{"formula": "C20H15ClN2O", "sg": "P-1", "xc": "HSE06", "calculated energy band gap [eV]": 2.42}
{"formula": "MgMnSe2", "sg": "P4/mmm", "xc": "r2SCAN", "calculated energy band gap [eV]": 1.94}